{"compound": "BiHgP", "space_group": "P3m1", "method": "r2SCAN meta-GGA", "remark": "doubtful", "mean Fermi speed [10⁵ m/s]": 6.294}
{"compound": "STi2", "space_group": "P-3m1", "method": "r2SCAN-L", "remark": "doubtful", "mean Fermi speed [10⁵ m/s]": 2.255}
{"compound": "IrPt3", "space_group": "P4/mmm", "method": "HSE06 hybrid DFT", "mean Fermi speed [10⁵ m/s]": 5.818}
{"compound": "ordered Si0.75Sn0.25", "space_group": "Pm-3m", "method": "r2SCAN meta-GGA", "mean Fermi speed [10⁵ m/s]": 11.21, "direction-averaged Drude plasma frequency [eV]": 13.25, "direction-averaged ρλ [10⁻¹⁶ Ω m²]": 4.719}
{"compound": "NiPtY2", "space_group": "P4/mmm", "method": "MS-B86bl", "remark": "doubtful", "mean Fermi speed [10⁵ m/s]": 6.229}
{"compound": "Hf2RhTi", "space_group": "P4/mmm", "system": "with the lattice vectors of Hf2ZrRh", "method": "r2SCAN-L", "remark": "doubtful", "mean Fermi speed [10⁵ m/s]": 2.446}
{"compound": "Cu2NiPt", "space_group": "P4/mmm", "system": "with the lattice vectors of Cu2NiCo", "method": "LDA (VWN)", "mean Fermi speed [10⁵ m/s]": 2.892, "largest single-site spin moment (m_max) [μ_B]": 0.000}
{"compound": "ordered Hf0.5Ti0.5Ru", "space_group": "Fm-3m", "method": "DFT-LDA", "remark": "doubtful", "mean Fermi speed [10⁵ m/s]": 4.459}
{"compound": "CaPRh", "space_group": "P-6m2", "method": "r2SCAN meta-GGA", "mean Fermi speed [10⁵ m/s]": 4.986, "direction-averaged Drude plasma frequency [eV]": 5.932, "basal-plane Drude plasma energy ħω_p [eV]": 7.068, "c-axis unscreened plasma energy [eV]": 2.374, "direction-averaged ρλ [10⁻¹⁶ Ω m²]": 9.803, "ρλ figure of merit for basal-plane transport [10⁻¹⁶ Ω m²]": 7.237}
{"compound": "CaPtZn2", "space_group": "P4/mmm", "method": "rev-vdW-DF2", "remark": "doubtful", "mean Fermi speed [10⁵ m/s]": 7.647}
{"compound": "L10 FeNi", "system": "+0.5% biaxial strain parallel to (110)", "method": "DFT (PBEsol)", "remark": "doubtful", "mean Fermi speed [10⁵ m/s]": 4.508}
{"compound": "MoNi", "space_group": "P2_1/m", "method": "DFT (PBEsol)", "remark": "doubtful", "mean Fermi speed [10⁵ m/s]": 3.235}
{"compound": "beta-ZrSi", "space_group": "Cmcm", "method": "HLE17", "remark": "doubtful", "mean Fermi speed [10⁵ m/s]": 4.390}
{"compound": "AlIn2Sc", "space_group": "P4/mmm", "method": "HSE12s", "remark": "doubtful", "mean Fermi speed [10⁵ m/s]": 5.334}
{"compound": "CuInSb2", "space_group": "P2/m", "system": "with the lattice vectors of InAuSb2", "method": "HSE06 hybrid DFT", "remark": "doubtful", "mean Fermi speed [10⁵ m/s]": 8.739}
{"compound": "InLa2Sr", "space_group": "P4/mmm", "method": "HSE06 hybrid DFT", "mean Fermi speed [10⁵ m/s]": 2.104}